Task: estimate the r²SCAN result for CoLu4B13 (space group P4/mnc).
Answer: electrons per atom (filled shells, Lu 5d) 2.2, band centre from the Fermi level (filled shells, Lu 5d) -4.35 eV, electrons per atom (filled shells, Lu 4f) 14, band centre from the Fermi level (filled shells, Lu 4f) -4.17 eV, electrons per atom (filled shells, Co 3d) 7.8 and band centre from the Fermi level (filled shells, Co 3d) -2.36 eV

Task: estimate the r2SCAN+rVV10 result for Y4Bi2AsP (space group P2/m).
Answer: electrons per atom (filled shells, Y 4d) 2.0, electrons per atom (filled shells, Bi 6s) 1.6, band centre from the Fermi level (filled shells, Bi 6s) -10.65 eV, electrons per atom (filled shells, Bi 6p) 3.8, band centre from the Fermi level (filled shells, Bi 6p) -2.06 eV and electrons per atom (filled shells, As 4s) 1.5

Task: estimate the r²SCAN result for TlBa7(BO3)6 (space group R-3).
Answer: electrons per atom (filled shells, Tl 6s) 0.8, band centre from the Fermi level (filled shells, Tl 6s) -6.04 eV, electrons per atom (filled shells, Tl 6p) 0.8, band centre from the Fermi level (filled shells, Tl 6p) -4.12 eV, electrons per atom (filled shells, Ba 5p) 5.9 and band centre from the Fermi level (filled shells, Ba 5p) -10.53 eV

Q: What does r2SCAN+U give for CrCoGeO6 (space group P42nm)?
A: The electrons per atom (filled shells, Ge 4p) is 0.9, the band centre from the Fermi level (filled shells, Ge 4p) is -5.57 eV, the electrons per atom (filled shells, O 2p) is 4.9 and the band centre from the Fermi level (filled shells, O 2p) is -3.64 eV.

Q: What does r²SCAN give for Sn2PdTi8 (space group C2/m)?
A: The electrons per atom (filled shells, Sn 5p) is 3.3 and the band centre from the Fermi level (filled shells, Sn 5p) is -3.13 eV.

Q: What does r²SCAN give for Rb2PbHgO4 (space group C2)?
A: The electrons per atom (filled shells, Hg 5d) is 9.7, the band centre from the valence band top (filled shells, Hg 5d) is -5.32 eV, the electrons per atom (filled shells, O 2p) is 5.0 and the band centre from the valence band top (filled shells, O 2p) is -1.56 eV.

Task: estimate the r²SCAN result for Sn4Rh6La (space group P-6m2).
Answer: electrons per atom (filled shells, La 5d) 2.1, band centre from the Fermi level (filled shells, La 5d) -2.60 eV, electrons per atom (filled shells, La 4f) 0.2, band centre from the Fermi level (filled shells, La 4f) -1.66 eV, electrons per atom (filled shells, Rh 4d) 8.5 and band centre from the Fermi level (filled shells, Rh 4d) -2.23 eV

Task: estimate the r²SCAN result for Ni12SnB5 (space group Immm).
Answer: electrons per atom (filled shells, Ni 3d) 8.8, band centre from the Fermi level (filled shells, Ni 3d) -2.27 eV, electrons per atom (filled shells, Sn 5s) 1.4, band centre from the Fermi level (filled shells, Sn 5s) -9.27 eV, electrons per atom (filled shells, Sn 5p) 3.1 and band centre from the Fermi level (filled shells, Sn 5p) -4.78 eV

Q: What does r²SCAN give for Ga3VTi4 (space group I4/mcm)?
A: The electrons per atom (filled shells, Ga 4p) is 2.7 and the band centre from the Fermi level (filled shells, Ga 4p) is -2.36 eV.

Q: What does r²SCAN give for Al3AgCa4 (space group Pmm2)?
A: The electrons per atom (filled shells, Ag 4d) is 9.8, the band centre from the Fermi level (filled shells, Ag 4d) is -5.19 eV, the electrons per atom (filled shells, Al 3p) is 3.0 and the band centre from the Fermi level (filled shells, Al 3p) is -1.62 eV.

Task: estimate the r²SCAN result for AgCu2Pd5La2 (space group P4/mbm).
Answer: electrons per atom (filled shells, Cu 3d) 9.7, band centre from the Fermi level (filled shells, Cu 3d) -3.34 eV, electrons per atom (filled shells, Ag 4d) 9.8 and band centre from the Fermi level (filled shells, Ag 4d) -4.72 eV

Task: estimate the r2SCAN+rVV10 result for SrSb2S4 (space group P21/c).
Answer: electrons per atom (filled shells, Sb 5s) 1.8, band centre from the valence band top (filled shells, Sb 5s) -8.25 eV, electrons per atom (filled shells, Sb 5p) 2.4, electrons per atom (filled shells, S 3p) 4.8 and band centre from the valence band top (filled shells, S 3p) -2.52 eV